formula & symmetry & theory & remark & result \\
\hline
Sc2Te3 & #167 & PBEsol & - & computed bandgap 0.2 eV \\
ordered BeHg0.5Zn0.5Te2 & #156 & PBEsol+U & doubtful & average high-frequency dielectric constant 9.222; long-wavelength refractive index n_∞ averaged over polarisation directions 3.037 \\
MoNi3Zn2 & #123 & LDA & - & volume per atom 12 Å3/atom \\
HfNbCS & P-6m2 & PBEsol & - & minimum optical phonon frequency ω_min at the Γ point (imaginary modes negative) 86.74 cm⁻¹; basal-plane ρ_e-ph at room temperature 22.18 μΩ-cm; phonon-limited resistivity along the c axis at room temperature 52.74 μΩ-cm; λ_ep 0.557; electron mean free path λ (300 K) 4.966 nm \\
NaCd2InSe4 & #121 & PET-MAD-S 1.6 (machine-learned potential) & - & E_form -0.9 eV/atom \\
CdSnZn2Te4 & #82 & r2SCANh & - & computed smallest valence-to-conduction band gap at the same k-point 1.926 eV \\
KBaSeI & P4/mmm & r2SCAN & doubtful & conduction-band effective mass 0.47 m_0 \\
Ga3B2Sb5 & #44 & r2SCAN & without LO-TO splitting & highest optical phonon frequency at Γ 536 cm⁻¹ \\